| Compound | Symmetry | Case | Functional | Remark | Result |
|---|---|---|---|---|---|
| LiRhIn2 | Fm-3m | monocrystalline with (001) top facet, current flow along [110], zero surface specularity | r²SCAN + a Boltzmann size-effect model | not checked against measurements; its bulk resistivity comes from a calculation that missed its lab check | 295 K resistivity of a square nanowire, 5 nm × 5 nm cross-section 28.2 μΩ cm; 295 K resistivity of a square nanowire, 10 nm × 10 nm cross-section 18.0 μΩ cm; 295 K resistivity of a square nanowire, 20 nm × 20 nm cross-section 13.0 μΩ cm |
| CaNi2P2 | I4/mmm | monocrystalline with (100) top facet, current flow along [010], zero surface specularity | r²SCAN + a Boltzmann size-effect model | not checked against measurements; its bulk resistivity comes from a calculation that missed its lab check | 295 K resistivity of a square nanowire, 5 nm × 5 nm cross-section 48.3 μΩ cm; 295 K resistivity of a square nanowire, 10 nm × 10 nm cross-section 33.2 μΩ cm; 295 K resistivity of a square nanowire, 20 nm × 20 nm cross-section 25.4 μΩ cm |
| Al5W | P6_322 | monocrystalline with (11-20) top facet, current flow along [1-100], zero surface specularity | r²SCAN + a Boltzmann size-effect model | not checked against measurements; its bulk resistivity comes from a calculation that missed its lab check | 295 K resistivity of a square nanowire, 5 nm × 5 nm cross-section 58.4 μΩ cm; 295 K resistivity of a square nanowire, 10 nm × 10 nm cross-section 33.9 μΩ cm; 295 K resistivity of a square nanowire, 20 nm × 20 nm cross-section 21.5 μΩ cm |
| HfCo2Si2 | I4/mmm | averaged over orientations, single crystal with fully diffuse surfaces | r²SCAN + a Boltzmann size-effect model | not checked against measurements; its bulk resistivity comes from a calculation that missed its lab check | 295 K resistivity of a square nanowire, 5 nm × 5 nm cross-section 43.4 μΩ cm; 295 K resistivity of a square nanowire, 10 nm × 10 nm cross-section 28.8 μΩ cm; 295 K resistivity of a square nanowire, 20 nm × 20 nm cross-section 21.3 μΩ cm; 295 K resistivity of a square nanowire, 50 nm × 50 nm cross-section 16.9 μΩ cm |